{"compound": "amorphous Al2O3 surface with OH at an areal density of 7.2 nm⁻²", "system": "Si atom (in Cl2HSi; bonded to H and 2 Cl, and to O of the surface) of reacted SiHCl3 (split into Cl2H2OSi (with OH from the slab, with no bond to the surface) and Cl (on Al)), surface concentration Γ = 0.90 nm⁻²", "method": "PBEsol ΔSCF on r2SCAN+rVV10 geometries", "remark": "not checked against measurements; one small patch, and a learned potential made the glass; the surface is metastable, as it has a lower form; other products may be lower", "core-level Si 2p3/2 binding-energy shift (relative to Si bonded to H and 3 Cl in gaseous SiHCl3) [eV]": -1.60}
{"compound": "bare amorphous InGaZnO4 substrate", "system": "Si atom (bonded to 2 N and 2 C) of intact adsorbed SiMe2(NMe2)2, surface concentration Γ = 0.86 nm⁻²", "method": "HSE06 ΔSCF on r2SCAN+rVV10 geometries", "remark": "not checked against measurements; one small patch, and a learned potential made the glass", "core-level Si 2p3/2 binding-energy shift (relative to Si bonded to 2 N and 2 C in gaseous SiMe2(NMe2)2) [eV]": 2.03}
{"compound": "bare RuAl(110)", "system": "Si atom (bonded to 2 Cl, and to 2 Ru of the surface) of intact adsorbed SiCl2, coverage 1.00 per nm²", "method": "PBEsol ΔSCF on r2SCAN+rVV10 geometries", "remark": "not checked against measurements; at best metastable, as a reacted form is lower", "core-level Si 2p3/2 binding-energy shift (relative to Si bonded to 2 Cl in gaseous SiCl2, after adding the adsorbate-free surface's work function) [eV]": -4.29}
{"compound": "clean Ge(100)-p(2×2) surface with asymmetric dimers", "system": "Si atom (in H2ISi; bonded to 2 H and I, and to Ge of the surface) of reacted SiH2I2 (split into H2ISi (on Ge) and I (on Ge)), surface concentration Γ = 0.78 nm⁻²", "method": "PBEsol ΔSCF on r2SCAN+rVV10 geometries", "remark": "not checked against measurements; other products may be lower; less sure, as electrons probably drifted into a level that the hole pulls down", "core-level Si 2p3/2 binding-energy shift (relative to Si bonded to 2 H and 2 I in gaseous SiH2I2) [eV]": -2.46}
{"compound": "bare Ru(0001)", "system": "Si atom (in C8H20N2Si; bonded to 2 N, and to 2 Ru of the surface) of reacted SiH2(NHtBu)2 (split into C8H21N2Si (on Ru) and H (on Ru)), coverage 0.63 per nm²", "method": "r2SCAN ΔSCF on r2SCAN+rVV10 geometries", "remark": "not checked against measurements; other products may be lower", "core-level Si 2p3/2 binding-energy shift (relative to Si bonded to 2 H and 2 N in gaseous SiH2(NHtBu)2, after adding the adsorbate-free surface's work function) [eV]": -1.05, "initial-state part of the Si 2p3/2 shift (relative to Si bonded to 2 H and 2 N in gaseous SiH2(NHtBu)2, after adding the adsorbate-free surface's work function) [eV]": 1.94, "final-state (screening) part of the Si 2p3/2 shift (relative to Si bonded to 2 H and 2 N in gaseous SiH2(NHtBu)2, after adding the adsorbate-free surface's work function) [eV]": -2.99}
{"compound": "amorphous HfO2 surface with OH at an areal density of 6.7 nm⁻²", "system": "Si atom (bonded to 4 Cl, and to 2 O of the surface) of intact adsorbed SiCl4, surface concentration Γ = 0.84 nm⁻²", "method": "PBEsol ΔSCF on r2SCAN+rVV10 geometries", "remark": "not checked against measurements; one small patch, and a learned potential made the glass; at best metastable, as a reacted form is lower", "core-level Si 2p3/2 binding-energy shift (relative to Si bonded to 4 Cl in gaseous SiCl4) [eV]": -2.55}
{"compound": "bare Mo(110)", "system": "Si atom (bonded to 3 H, and to 3 Mo of the surface) of intact adsorbed Si2H6, coverage 0.89 per nm²", "method": "PBEsol ΔSCF on r2SCAN+rVV10 geometries", "remark": "not checked against measurements; partly dissociated, with a bond stretched by over 18%; at best metastable, as a reacted form is lower", "core-level Si 2p3/2 binding-energy shift (relative to Si bonded to 3 H and Si in gaseous Si2H6, after adding the adsorbate-free surface's work function) [eV]": -1.96}
{"compound": "bare NiAl(110)", "system": "Si atom (bonded to 2 F, and to 2 Ni of the surface) of intact adsorbed SiF2, coverage 1.08 per nm²", "method": "r2SCAN ΔSCF on r2SCAN+rVV10 geometries", "remark": "not checked against measurements", "core-level Si 2p3/2 binding-energy shift (relative to Si bonded to 2 F in gaseous SiF2, after adding the adsorbate-free surface's work function) [eV]": -4.46, "initial-state part of the Si 2p3/2 shift (relative to Si bonded to 2 F in gaseous SiF2, after adding the adsorbate-free surface's work function) [eV]": 0.14, "final-state (screening) part of the Si 2p3/2 shift (relative to Si bonded to 2 F in gaseous SiF2, after adding the adsorbate-free surface's work function) [eV]": -4.60}